Calculated properties

TiMoSe₄ in Pmma, #51, two-dimensional crystal, 2-layer stack | PBE+D3(BJ) | work function 5.55 eV
zinc blende Si₀.₅Ge₀.₅ | HSE06@PBE | calculated largest eigenvalue gap in the neighborhood of the Fermi level 1.199 eV | calculated energy separation between the highest filled and lowest empty states 1.199 eV [expt.: Si0.5Ge0.5 (alloy, amorphous): optical gap 1.43 eV (film, hydrogenated a-Si,Ge:H, about 50 at.% Ge, magnetron sputtered, Tauc plot)]
PtNiGeSi in Pmc21, (010) surface, 11.9 Å film | MACE-MPA-0 (machine-learned potential) | surface energy σ 1.52 J m⁻²
In3Al2GaP5As in P1 | DFT-PBE | lattice parameter a 4.068 Å | b-axis length 7.057 Å | unit-cell edge length c 10.79 Å | density ρ 4.040 g/cm³ | average nearest-neighbor distance 2.442 Å | average distance between Ga and its 4 nearest neighbours 2.432 Å
ZrVNi₄ in C2/m, #12, (100) slab, 3.9 Å thick layer | DFT-PBEsol | density of states within about 0.2 eV of the Fermi energy 1.524 states/eV per atom
Sn3Ge5 in Pm | LAK | density of states within about 0.4 eV of the Fermi energy 0.036 states/eV per atom
Sn in Ia-3 | DFT-PBE | density of states within about 0.4 eV of the Fermi energy 0.301 states/eV per atom
Ni3RhCu2Al2 in Fmm2 | DFT-r2SCAN | density of states within about 0.4 eV of the Fermi energy 0.653 states/eV per atom
W₂CrMoO₁₂ in Pmm2, #25 | DFT-PBEsol | enthalpy of formation -1.95 eV atom⁻¹
CaSnF6 in R-3, Ga substituting for Sn, 1 in 4 | rSCAN (remark: doubtful: it includes the strain energy of another functional's geometry) | energy of substitution 3.42 eV
SnGeSTe in R3m, #160, (112̄0) slab, 6.2 Å thick layer | DFT-PBEsol | average nearest-neighbor distance 2.566 Å | extent of the slab's atomic coordinates along the surface normal 4.264 Å | minimum interatomic distance 2.444 Å
rutile-type ZrO₂, bismuth incorporated on the zirconium sublattice, 1 of 8 replaced | DFT-PBE (remark: doubtful) | M_tot per cell 0.495 μB | highest spin magnetic moment among all atomic sites 0.088 μB
ordered Sn₀.₅Si₀.₅C in I4̄2d, #122, (110) slab, 8.4 Å thick layer | PET-OMat-S (machine-learned potential) | surface energy σ 2.23 J m⁻²
HfTa₂NbC₄ in C2/m, #12, neutral hafnium vacancy, supercell size: 32 atoms, reference: pure elements | DFT-r2SCAN | defect formation enthalpy ΔHf 5.24 eV
IrCo₂Ni in P3m1, #156 | PET-OMat-S (machine-learned potential) | elastic tensor component C44 84.32 GPa
TaSnS₄ in P2/m, #10 | DFT (LDA) | volume per atom 20.5 Å³ per atom
LuAl₃O₆ in R3, #146, neutral aluminum vacancy (site 1 of 3), supercell size: 40 atoms, reference: pure elements | DFT-PBE | defect formation enthalpy ΔHf 10.35 eV
BeZnO₂ in I4̄2d, #122, (110) slab, 6.1 Å thick layer | HSE06@PBE | ionization potential 7.67 eV
Ti₃CrN₄ in C2/m, #12, (010) slab, 5.9 Å thick layer | DFT-r2SCAN | density of states within about 0.2 eV of the Fermi energy 0.383 states/eV per atom | spin polarization near the Fermi level -14.24 % | highest spin magnetic moment among all atomic sites 2.328 μB
bct In | DFT (LDA) | density of states within about 0.2 eV of the Fermi energy 0.463 states/eV per atom | mean Fermi speed 14.09 10⁵ m/s
BaPbS₂ in R3̄m, #166, arsenic incorporated on the sulfur sublattice, 1 of 14 replaced | r2SCANh | calculated largest eigenvalue gap in the neighborhood of the Fermi level 1.585 eV | calculated energy separation between the highest filled and lowest empty states 0.598 eV | M_tot per cell 1 μB | highest spin magnetic moment among all atomic sites 0.251 μB
ordered W₀.₅Mo₀.₅Si₂ in Cmmm, #65, (010) slab, 7.9 Å thick layer | PET-MAD-S 1.6 (machine-learned potential) | surface energy σ 2.10 J m⁻²
AuInO₂ in R3̄m, #166, (101̄0) slab, 3.8 Å thick layer | DFT-PBEsol | surface energy σ 1.23 J m⁻²
Ti2ZnSn in Pmmm, (110) surface, 9.5 Å film | DFT-PBEsol | work function 4.28 eV
CdBe₄SSe₄ in Imm2, #44 | HSE06@PBE | calculated largest eigenvalue gap in the neighborhood of the Fermi level 3.601 eV | calculated energy separation between the highest filled and lowest empty states 3.601 eV
ordered Si₀.₈₇₅Ge₀.₁₂₅ in Cm, #8, neutral germanium vacancy, 32-site supercell | DFT-r2SCAN (remark: doubtful: the cell, or its vacuum, may be too small for this result) | average outward movement of the atoms coordinating the defect site 0.167 Å | max. displacement of host atoms 0.806 Å
PdNi₃ in Pmmm, #47, (110) slab, 6.2 Å thick layer | DFT-PBEsol | average nearest-neighbor distance 2.441 Å | extent of the slab's atomic coordinates along the surface normal 4.317 Å | minimum interatomic distance 2.397 Å
Zr₂Rh in I4/mcm, #140, gold incorporated on the rhodium sublattice, 1 of 8 replaced | DFT-r2SCAN | energy of substitution 0.44 eV
Zr in Fm3̄m, #225, (001) slab, 8.9 Å thick layer | WC | density of states within about 0.2 eV of the Fermi energy 1.925 states/eV per atom
δ′-Ti₂N, neutral titanium self-interstitial, 30-atom host supercell, N-rich regime | DFT-PBEsol | defect formation enthalpy ΔHf 6.19 eV
ordered Mg₀.₅Zn₀.₅O in Cm, #8, neutral magnesium vacancy (site 2 of 3), 36-site supercell | DFT-PBE | M_tot per cell 2 μB | highest spin magnetic moment among all atomic sites 0.300 μB
Ga₅AlAs₆ in R3, #146, neutral arsenic on the aluminum site, 48-site supercell | r2SCAN+rVV10 (remark: doubtful) | M_tot per cell 0.000 μB